Calculated properties

Compound	Symmetry	Method	Remark	top zone-centre optical mode [cm⁻¹]
AgCaSb	P6_3mc, No. 186	PET-OMAD-S (machine-learned potential)	without LO-TO splitting	213